Computed values

## H2SO4-induced splitting of In(OH)2(H2O)-OIn(OH)2(H2O) (In2O3 model cluster) at its In–O bond under aqueous conditions, via initial addition of the incoming ligand to the metal, 1 M etchant as a preformed complex, 3 added explicit waters
r2SCAN-D4/SMD//B3LYP-D4 results
remark: this method missed its lab check; the change with temperature is unreliable; the metal has fewer neighbors than in many solids, so may react far more easily than its film; the metal may hold too few waters; ωB97M-V's barriers on metals are below measured ones; forms with a further bridge, which can be much lower, were left out
log10 of the Eyring rate per bond in s⁻¹ (160 °C, 1 mol/L of preassociated etchant): 6.5

## Si–O bond cleavage by aqueous H2PO4⁻ in the low-k organosilicate cluster model Si(CH3)(OH)2-OSi(OH)3, 3 additional explicit H₂O, etchant at 1 mol L⁻¹, associative reaction path
r2SCAN-D4/SMD//B3LYP-D4 results
remark: this method missed its lab check; the change with temperature is unreliable
log10 of the Eyring rate per bond in s⁻¹ (80 °C, 1 mol/L of etchant): 0.4
log10 of the Eyring rate per bond in s⁻¹ (160 °C, 1 mol/L of etchant): 2.0

## aqueous HCl-assisted H2O2 oxidation of the Ge-H bond of GeH(SiH3)2-H, a cluster model for SiGe, concerted oxidation pathway, 3 extra explicit waters, 1 mol L⁻¹ pre-associated etchant
r2SCAN-D4/SMD//B3LYP-D4 results
remark: this method missed its lab check; the change with temperature is unreliable; B3LYP-D4 and ωB97M-V disagree, so the saddle may be misplaced; ωB97M-V's barriers for Ge and SiGe are far above those from measured etch rates
log10 of the Eyring rate per bond in s⁻¹ (80 °C, 1 mol/L of preassociated etchant): 0.3

## the aqueous cleavage of the In-O bond of In(OH)2(H2O)-OGa(OH)2(H2O) (a cluster model of an oxide of In, Ga, Zn or Sn, such as IGZO or ITO) by oxalic acid, 3 further explicit waters, etchant at 1 mol/L, a path on which the metal first binds the new group
ωB97M-V/C-PCM//B3LYP-D4 results
remark: this method missed its lab check; the change with temperature is unreliable; the metal has fewer neighbors than in many solids, so may react far more easily than its film; the metal may hold too few waters; ωB97M-V's barriers on metals are below measured ones; forms with a further bridge, which can be much lower, were left out
log10 of the Eyring rate per bond in s⁻¹ (80 °C, 1 mol/L of etchant): 0.3

## aqueous oxidation of the Si-H bond of SiH(CH3)2-H (a cluster model of hydrogen-rich SiC or SiCO) by peracetic acid, 3 additional explicit water molecules, 1 M etchant, single-step oxidation
r2SCAN-D4/SMD//B3LYP-D4 results
remark: this method missed its lab check; the change with temperature is unreliable; B3LYP-D4 and ωB97M-V disagree, so the saddle may be misplaced
log10 of the Eyring rate per bond in s⁻¹ (80 °C, 1 mol/L of etchant): 0.8

## Si–N scission reaction between F⁻ and a water-solvated silicon nitride cluster (Si(OH)3-NHSiH3), 6 additional explicit H₂O, etchant at 1 mol L⁻¹, associative reaction path
PBE0-D3(BJ)/SMD//B3LYP-D4 results
remark: this method missed its lab check; the change with temperature is unreliable; ωB97M-V's Si-N barriers are far below those from measured etch rates
log10 of the Eyring rate per bond in s⁻¹ (80 °C, 1 mol/L of etchant): 4.7

## aqueous Si–Si bond cleavage in SiH(SiH3)(OH)-SiH3 (a cluster model of silicon) by H2O with the assistance of NH3, 3 additional explicit H₂O, etchant at 1 mol L⁻¹, associative reaction path
LC-ωPBE-D3(BJ)/SMD//B3LYP-D4 results
remark: this method missed its lab check; the change with temperature is unreliable
log10 of the Eyring rate per bond in s⁻¹ (80 °C, 1 mol/L of etchant): 1.5

## aqueous cleavage of the Ge-Si bond of Ge(OH)-Si at a corner of a ten-atom cage cut from silicon and capped with H, as on a (111) face, with Si elsewhere (a cluster model of SiGe) by OH⁻, 3 additional explicit H₂O, etchant at 1 mol L⁻¹, associative reaction path
r2SCAN-D4/SMD//B3LYP-D4 results
remark: this method missed its lab check; the change with temperature is unreliable; ωB97M-V's barriers for Ge and SiGe are far above those from measured etch rates
log10 of the Eyring rate per bond in s⁻¹ (80 °C, 1 mol/L of etchant): -0.6